formula  symmetry  case  functional  remark  result
W4TaN5  P-6m2  -  r²SCAN  -  density of states within about 0.2 eV of the Fermi level 0.411 states/eV per atom
BeMn3Se4  R3m  lattice parameters set to BeZn3Se4 values  LDA  -  density of states within about 0.2 eV of the Fermi level 0.648 states/eV per atom; spin polarisation near the Fermi level -30.37 %; largest spin moment on one atom 3.950 μB
Hf2Ta3Rh  R-3m  -  LDA  -  density of states within about 0.2 eV of the Fermi level 0.496 states/eV per atom
Cu3AsS4  P-43m  +1% uniaxial strain along [110]  OFR2  -  density of states within about 0.2 eV of the Fermi level 0.318 states/eV per atom; energy relative to the unstrained cell 0.452 meV/atom; uniaxial stress, positive in tension 0.707 GPa
Hf2TaNi  P4/mmm  -  r²SCAN  -  density of states within about 0.2 eV of the Fermi level 0.711 states/eV per atom; mean Fermi velocity 3.172 10⁵ m/s; Drude plasma energy (mean over directions) 3.787 eV; Drude plasma energy (in the basal plane) 4.129 eV; Drude plasma energy (along c) 2.989 eV; resistivity times mean free path, ρλ (mean over directions) 13.78 10⁻¹⁶ Ω m²
CuZnAs  Cmcm  -  optPBE-vdW  -  density of states within about 0.2 eV of the Fermi level 0.355 states/eV per atom
TiVSi2  Immm  -  HSE12+SOC  -  density of states within about 0.2 eV of the Fermi level 0.337 states/eV per atom; mean Fermi velocity 6.607 10⁵ m/s
La3Zn2Sn  P4/mmm  lattice parameters set to La3Zn2Al values  optB88-vdW  -  density of states within about 0.2 eV of the Fermi level 0.927 states/eV per atom
NbSnS2Se2  P-6m2  -  TPSS  -  density of states within about 0.2 eV of the Fermi level 0.595 states/eV per atom
YMn2Sn2  I4/mmm  -  GGA-PBEsol  not the ground state  density of states within about 0.2 eV of the Fermi level 0.659 states/eV per atom; spin polarisation near the Fermi level -23.22 %; largest spin moment on one atom 2.488 μB
MoPt2-type VPt2  Immm  -0.75% equibiaxial strain in (010)  HSEsol  -  density of states within about 0.2 eV of the Fermi level 0.458 states/eV per atom; mean Fermi velocity 6.927 10⁵ m/s; energy relative to the unstrained cell 1.701 meV/atom; mean in-plane stress, positive in tension -2.900 GPa
Mo2ZnC  P-6m2  -  SCAN  -  density of states within about 0.2 eV of the Fermi level 0.357 states/eV per atom; mean Fermi velocity 3.337 10⁵ m/s
YNiHgGe2  I-4m2  under biaxial strain of +2.25% in the (001) plane, other dimensions fixed  HISS  -  density of states within about 0.2 eV of the Fermi level 0.184 states/eV per atom; energy relative to the unstrained cell 12.88 meV/atom; mean in-plane stress, positive in tension 4.650 GPa
TiPt6Pd  P4/mmm  -  LAK  -  density of states within about 0.2 eV of the Fermi level 0.842 states/eV per atom
Z phase (TaCrN)  -  -  rev-vdW-DF2  -  density of states within about 0.2 eV of the Fermi level 0.357 states/eV per atom
Ru3Zn  P-6m2  -  GGA-PBEsol  -  density of states within about 0.2 eV of the Fermi level 0.578 states/eV per atom; mean Fermi velocity 5.016 10⁵ m/s